DFT results

formula  symmetry  method  remark  result
Ag5InTe4  P-42m  DFT-HSE06  -  calculated electronic band gap 0.00 eV
rhombohedral vanadium(III) oxide  -  r2SCAN+rVV10  the magnetic order is undecided  magnetic moment 0.00 Bohr magnetons per atom